{"compound": "gas-phase reaction WO2(NMe2)2 → WO2H(NMe2) + MeN=CH2", "method": "transition-state theory on CCSD(T)//PBE0-D3(BJ)", "remark": "not checked against measurements", "log10 of the high-pressure-limit rate constant in s⁻¹ at 200 °C": -10.4, "log10 of the high-pressure-limit rate constant in s⁻¹ at 300 °C": -6.3, "log10 of the high-pressure-limit rate constant in s⁻¹ at 400 °C": -3.4}
{"compound": "Si0.5Ge0.5(100)-(2×1) slab with one H adsorbed on each atom of the surface dimers", "system": "full inhibitor layer of (dimethylamino)trimethylsilane (bound by SiMe3(NMe2) + H* → SiC3H9* + C2H7N), 1.22 nm² cell, 2.4 molecules per nm²", "method": "ωB97M-V//r²SCAN+rVV10", "remark": "r2SCAN+rVV10 missed its lab check on layers' densities and losses; this layer may not form", "average energy change of the reaction per molecule [eV]": -0.01, "reaction energy of putting back the most weakly held molecule [eV]": 0.13}
{"compound": "gas-phase dissociative ionization e⁻ + Mo(NtBu)H → MoH⁺ + NtBu + 2 e⁻", "method": "B2GP-PLYP-D3(BJ)//ωB97X-D3(BJ)", "remark": "not checked against measurements", "thermochemical threshold at 0 K [eV]": 11.88}
{"compound": "zinc-blende gallium monophosphide", "space_group": "F-43m, no. 216", "system": "P_{i} defect, charge 0, spin 1/2, about Cs symmetry, nucleus: Ga with 4 P at 2.36 to 2.37 Å, 5.42 Å from the atom with the most spin, mean of 2 alike", "method": "hybrid DFT (HSE06)", "remark": "the isotropic part lacks core polarization", "isotropic hf interaction constant a of ⁶⁹Ga [MHz]": 23.7, "b(⁶⁹Ga) (axial hf term, A∥ = a + 2b) [MHz]": 2.98}
{"compound": "cubic niobium(III) nitride (NbN)", "space_group": "Fm-3m, no. 225", "system": "in shear on (110) along [1-10], other stresses relaxed", "method": "DFT (r2SCAN)", "remark": "in r2SCAN the structure is unstable, or nearly so, even before it's strained", "strain normal to the shear plane at 21% shear strain [%]": 10.1}
{"compound": "rutile TiO2 with 2 In_Ti and 1 V_O per 12-f.u. cell", "system": "lowest arrangement found, stress-free, space group Pm, the ideal rutile cell's axes a ≤ b", "method": "DFT-LDA", "remark": "not checked against measurements; the rutile cell can't hold a distortion that may lower it; the cell is polar, so this may be a frozen ferroelectric's response; undoped rutile TiO2 comes out much too soft; includes local shifts around the defects", "ionic polarization calculated from formal charges [μC/cm²]": 7.8}
{"compound": "Si(111), with one H on each top Si atom", "system": "etch step (*Si)GeF3 + F(g) → *Si• + GeF4(g) (F• breaking the last Ge-Si back bond, from the Ge side), 1.15 nm² cell", "method": "r²SCAN+rVV10", "remark": "this method missed its lab check on barriers; a barrierless path may exist; a lower path may exist; its electronic state is in doubt; no saddle was found; semilocal DFT tends to lower or remove radicals' barriers", "transition-state energy relative to the initial state of the path [eV]": 0.45, "overall energy barrier, desorption included (largest energy rise from any state to any later state) [eV]": 0.45}
{"compound": "InGaZnO4 (R3m) with H on 2.78% of the O sites (1.4×10²¹ cm⁻³)", "system": "crystal with Ga and Zn in separate layers, periodic array of neutral dopants, site beside 1 Ga and 3 Zn, at the undoped r2SCAN lattice, site symmetry m, no spin-orbit coupling", "method": "LAK on r²SCAN geometries", "remark": "the same calculation in HSE06 missed its lab check", "calculated change in Eg with doping (host-like valence edge to host-like conduction edge) [eV]": 0.303}
{"compound": "orthorhombic IrIn3", "space_group": "Pnma, no. 62", "system": "r2SCAN structure, axes c < a < b", "method": "r²SCAN + Boltzmann transport with a constant mean free path", "remark": "this method missed its lab check; the bands' parts of the mean Hall coefficient nearly cancel, so unequal scattering could change even its sign", "apparent carrier conc. n_Hall at 295 K (from magnitude of avg. RH) [×10²² cm⁻³]": 2.91, "carrier Hall mobility normalised to a mean free path of 1 nm at 295 K [cm²/Vs]": 0.997}
{"compound": "interstitial H in amorphous In-Zn oxide (In:Zn = 1:3)", "system": "153-atom sample no. 7", "method": "HISS", "remark": "a learned potential made the glass; not checked against measurements", "conduction band minimum minus the (+1/-1) transition level from the lowest formation energy over sites in each charge state (only the hydride included for -1) [eV]": -0.91, "defect level +1/-1 below EC (positive = below the CBM), with each charge state at its minimum-energy site [eV]": -0.71}
{"compound": "HCl adsorbed on the Si-terminated (112) surface of tetragonal MoSi2 precovered with Si at 7.3 nm⁻²", "system": "1.24 nm² cell", "method": "optB88-vdW//rev-vdW-DF2", "remark": "the same calculation in rev-vdW-DF2 missed its lab check on clean surfaces; the search may have missed a lower arrangement of the layer", "binding energy to the surface (negative if bound) [eV]": -0.41, "E_ads − E_ads(clean surface), positive if weaker [eV]": -0.10}
{"compound": "α-In2Se3-type monolayer of Ga2Se3 at the transition state of uniform reversal with its dipole opposite to the polar form's", "system": "the polar form is taken with its fourfold metal below and sixfold above, in an applied vertical field D/ε0, positive upward, atoms held fixed", "method": "DFT-LDA", "remark": "not checked against measurements", "energy relative to the polar phase under an electric field of -2 V/nm [meV per 5-atom cell]": 111.05, "energy relative to the polar phase under an electric field of -1 V/nm [meV per 5-atom cell]": 101.95, "energy relative to the polar phase under an electric field of -0.4 V/nm [meV per 5-atom cell]": 96.47, "energy relative to the polar phase under an electric field of 0 V/nm [meV per 5-atom cell]": 92.82, "energy relative to the polar phase under an electric field of 0.4 V/nm [meV per 5-atom cell]": 89.16, "energy relative to the polar phase under an electric field of 1 V/nm [meV per 5-atom cell]": 83.66}
{"compound": "β-Si3N4(0001) with surface group densities of 6.0 nm⁻² for OH and 6.0 nm⁻² for NH", "system": "etch step (*N)2(*NH)Si(OH) + HF(g) → (*N)(*NH)SiF(OH) + *NH (HF breaking the Si-N back bond (to *N), with a neighbouring group of the surface as the proton's relay), 1.50 nm² cell", "method": "transition-state theory on rev-vdW-DF2//r²SCAN+rVV10", "remark": "r2SCAN+rVV10 missed its lab check on barriers; the surface is metastable, as it has a lower form", "log base 10 of the number of barrier crossings per second per open site from the gas at 25 °C and 1 Torr": -12.1, "log base 10 of the number of barrier crossings per second per open site from the gas at 250 °C and 1 Torr": -5.9, "log base 10 of the number of barrier crossings per second per open site from the gas at 600 °C and 1 Torr": -2.6, "log base 10 of the per-second reaction rate constant of the adsorbed species at 25 °C": -10.5, "log base 10 of the per-second reaction rate constant of the adsorbed species at 250 °C": -0.7, "log base 10 of the per-second reaction rate constant of the adsorbed species at 600 °C": 4.6}
{"compound": "amorphous Al2O3 with 7.2 OH per nm²", "system": "O atom (bonded to C, and to Al of the surface) of intact adsorbed RuCpEt(CO)2, coverage 0.90 per nm²", "method": "r²SCAN ΔSCF on r²SCAN+rVV10 geometries", "remark": "not checked against measurements; one small patch, and a learned potential made the glass; the surface is metastable, as it has a lower form", "core-level O 1s binding-energy shift (relative to O bonded to C in gaseous RuCpEt(CO)2) [eV]": 0.13, "initial-state part of the O 1s shift (relative to O bonded to C in gaseous RuCpEt(CO)2) [eV]": 0.99, "final-state (screening) part of the O 1s shift (relative to O bonded to C in gaseous RuCpEt(CO)2) [eV]": -0.86}
{"compound": "orthorhombic La3Pt4Zn4", "space_group": "Immm, no. 71", "system": "r2SCAN structure, axes a < b < c", "method": "r²SCAN+SOC + Boltzmann transport with a constant relaxation time", "remark": "the same calculation in r2SCAN missed its lab check on Hall coefficients for a constant mean free path; the mean Hall coefficient's sign depends on the scattering that is assumed; so anisotropic that a polycrystal's value can lie far from the mean", "initial slope dρ_H/dB of the ordinary Hall resistivity for B ∥ a at 295 K (negative if electron-like) [×10⁻¹⁰ m³/C]": 7.97, "ordinary RH at 295 K (H ∥ b, low-field limit, negative if electron-like) [×10⁻¹⁰ m³/C]": 2.09, "ordinary Hall coefficient R0 in the low-field limit (T = 295 K, H ∥ c, negative for electrons) [×10⁻¹⁰ m³/C]": 0.625, "ordinary Hall effect (OHE) coefficient averaged over orientations at 295 K (weak field, negative for electrons) [×10⁻¹⁰ m³/C]": 3.56}
{"compound": "(Sn_Ga + F) near the a-SiO2/a-InGaZnO4 interface (model 2)", "system": "2.5 Å into the amorphous InGaZnO4 from interface 1", "method": "hybrid DFT (HSE06)", "remark": "one site in one model; the glass itself may hold the carrier; includes a wider rearrangement of the stack; its depth differs with its charge; this method missed its lab check", "+2/0 trap level above the valence band edge of amorphous InGaZnO4 [eV]": 0.55}
{"compound": "ZnInGaO4", "space_group": "R3m", "system": "Rh on Ga's site, with the pure elements as reservoirs", "method": "r²SCAN with HSE06 band edges", "remark": "not checked against measurements", "midgap formation energy [eV]": 4.75, "equilibrium charge state for a mid-gap Fermi level [e]": 0.00}
{"compound": "oxygen vacancy (V_O) in the vicinity of the SiO2/Si(001) interface", "system": "0.0 Å into the Si from interface 1, total charge 0, reaction: Si-Si + H2 → Si-H + H-Si", "method": "hybrid DFT (HSE06)", "remark": "one path at one site in one model; the products have a lower arrangement; not checked against measurements", "energy of the transition state relative to the final state [eV]": 1.64}
{"compound": "initially bare monoclinic ZrO2(-111), after replacing 1.5 O per nm² by 2 F each", "system": "removal of one surface atom as ZrF4(g), 1.33 nm² cell", "method": "rev-vdW-DF2//r²SCAN+rVV10", "remark": "not checked against measurements; an upper bound", "removal energy at the easiest site found, with any ligands taken from the surface [eV]": 6.83}
{"compound": "an O vacancy near the interface of HfO2/SiO2 on Si(001)", "system": "0.1 Å into the amorphous HfO2 from interface 2, the first interface of SiO2 with HfO2, total charge +1, reaction: H in the O vacancy → the vacancy + H on a nearby anion", "method": "HISS + transition-state theory with a kT/h prefactor", "remark": "one path at one site in one model; the products have a lower arrangement; not checked against measurements", "log10 of the ZPE-corrected reverse rate constant in s⁻¹ at 125 °C": 6.4, "log10 of the ZPE-corrected reverse rate constant in s⁻¹ at 400 °C": 9.3}
{"compound": "OH-covered SiO2 (101) surface (α-cristobalite model) with 4.9 (Si-O)3Si-OH groups per nm²", "system": "etch step (*NH)(*O)2SiF + H(g) → (*O)2SiHF + *NH• (H• breaking the Si-N back bond, from the Si side; NH in place of one of the site's O neighbours), 1.63 nm² cell", "method": "ωB97M-V//r²SCAN+rVV10", "remark": "r2SCAN+rVV10 missed its lab check on barriers; semilocal DFT tends to lower or remove radicals' barriers; the saddle may be that of another motion", "activation barrier relative to the adsorbed state [eV]": 1.66, "transition-state energy vs. reactants at infinite separation [eV]": 1.68, "overall activation barrier (maximum energy increase from any state to a subsequent one) [eV]": 1.68}
{"compound": "bare r-TiO2(110) (r = rutile)", "system": "etch step *TiBr + HBr(g) → *TiBr-Br + H (on 1 O) (HBr splitting its H-Br bond; once the site has reacted with 1 HBr), 1.15 nm² cell", "method": "RPBE//r²SCAN+rVV10", "remark": "not checked against measurements; other bonds change too; sensitive to the slab's thickness; the product isn't quite the equation's", "reaction energy with the separated reactants as the zero of energy [eV]": 0.32}
{"compound": "N on O's site in a stack of amorphous Al2O3 between W(110) electrodes with 6.2 more O per nm²", "system": "8.8 Å from the electrode's outer plane at interface 1, in the amorphous Al2O3, at a site bonded to 3 Al, 8.8×10¹³ per cm²", "method": "DFT (r2SCAN)", "remark": "one site in one model; includes another atom's leaving its site; unstable Bader basins", "number of electrons transferred from the defect to the electrode (Bader)": -0.44, "qB(N), the net Bader charge [e]": -2.45}
{"compound": "perovskite CaTiO3:Sn (1 Sn_Ti per 8 f.u.)", "system": "stress-free, space group P1", "method": "r²SCAN+rVV10", "remark": "not checked against measurements", "oxygen character of the valence-band-edge states": 0.95, "normalized projection of the CBM onto Ti atoms": 0.95}